Simulation summary

NASICON-type AgHf2(PO4)3 was studied in r²SCAN, where its bulk modulus K equals 125 GPa.

Rb(HF)(H2PO4) [Pna21] was studied in r²SCAN, where its ∂E_g/∂p equals 156 meV/GPa, its computed dE_g/d ln V equals -3.96 eV, its computed hydrostatic deformation potential of the lowest direct gap (dE/d ln V) equals -4.17 eV and its inverse volume compressibility equals 25.3 GPa.

Within r²SCAN, YZnB5O10 [P21/c] is found to have a 4d orbital population per Y atom (occupied states) of 1.1, a centre of gravity of the occupied Y 4d states with respect to the top of the valence band of -2.95 eV, a 3d orbital population per Zn atom (occupied states) of 10, a centre of gravity of the occupied Zn 3d states with respect to the top of the valence band of -3.91 eV, a 2p orbital population per B atom (occupied states) of 1.1 and a centre of gravity of the occupied B 2p states with respect to the top of the valence band of -5.27 eV.

ordered Ba0.125Sr0.375Ca0.5 [Pmn2_1, No. 31] was studied in r²SCAN, where its mean atoms-in-molecules (AIM) basin volume for Ba equals 46.0 Å3, its mean atoms-in-molecules (AIM) basin volume for Sr equals 39.3 Å3 and its mean atoms-in-molecules (AIM) basin volume for Ca equals 60.8 Å3.

Within r²SCAN+U, mullite-type LaMn2O5 is found to have a stiffness coefficient c44 of 82.2 GPa, a stiffness coefficient c55 of 64.3 GPa and a stiffness coefficient c66 of 68.0 GPa.

Within r²SCAN, Nb6VNi [I4/mmm] is found to have a formation energy from the elements of 0.02 eV/atom.

Within r²SCAN+rVV10 shifted to the HSE06 gap, C26H26N2O3S [P1, No. 1] is found to have an index of refraction at 52° to the b-axis for a wavelength of 589 nm of 1.71, a n(589 nm) at 21° from c of 1.77 and a refractive index for 589 nm light polarised at an angle of 30° to the a-axis of 4.47.

BaSrCuAl [R3m, No. 160] was studied in r²SCAN+rVV10, where its nearest-neighbour Cu–Al distance equals 2.55 Å, its nearest-neighbour Sr–Cu distance equals 3.30 Å and its nearest-neighbour Ba–Al distance equals 3.44 Å.

Within r²SCAN+rVV10, OsBr2F2 [Cmmm, No. 65] is found to have a Neel temperature of 60 K, a mean-field critical temperature of 147 K, a θ_CW of -212 K, a spin wave (SW) bandwidth W_SW of 45 meV, a maximum magnon velocity of 25 km s⁻¹ and a velocity of the slowest spin waves of 6.3 km s⁻¹.

SrRhAg [Imma] was studied in r²SCAN, where its unscreened plasma frequency equals 3.25 eV, its √⟨v_F²⟩ equals 3.36 ×10⁵ m/s, its resistivity–mean free path product (ρλ) equals 17.5 ×10⁻¹⁶ Ω m², its minimum plasma frequency equals 2.71 eV, its plasma frequency along the direction where it is highest equals 3.95 eV and its ρλ product along the best axis equals 13.4 ×10⁻¹⁶ Ω m².

Within r²SCAN, VCrRh6 [P-6m2, No. 187] is found to have a nearest-neighbour Cr–Rh distance of 2.63 Å and a nearest-neighbour V–Rh distance of 2.64 Å.

TiNi4Ge [C2/m] was studied in r²SCAN, where its stiffness coefficient c11 equals 323 GPa, its stiffness coefficient c12 equals 167 GPa, its stiffness coefficient c13 equals 116 GPa, its stiffness coefficient c22 equals 284 GPa, its stiffness coefficient c23 equals 143 GPa and its stiffness coefficient c33 equals 356 GPa.

Within r²SCAN+rVV10 shifted to the HSE06 gap, Ba3PoSe2 [P-3m1, No. 164] is found to have a computed E_onset − E_g of 0.40 eV, a direct absorption onset at α = 10 μm⁻¹ of 2.96 eV, a direct-transition absorption coefficient α(589 nm) of 0.00 per μm and an ideal solar cell efficiency η (thickness L = 0.5 μm, direct absorption) of 10.3 %.

Sc4RuCu2Al [R-3m, No. 166] was studied in r²SCAN, where its CIE L* equals 75, its CIE a* equals 0.00, its CIE b* equals -2 and its chroma (C*_ab) equals 2.

Within r²SCAN, ordered Hf0.5Zr2.5Al [Pbam, No. 55] is found to have an electronic density of states N(E_F) with SO coupling of 0.71 per eV per atom and an atomization energy per atom with SOC of 5.44 eV/atom.

Within r²SCAN+rVV10, Ba2SeS [Pmmn] is found to have a mean atoms-in-molecules (AIM) basin volume for Ba of 28.2 Å3, a mean atoms-in-molecules (AIM) basin volume for Se of 42.6 Å3 and a mean atoms-in-molecules (AIM) basin volume for S of 38.5 Å3.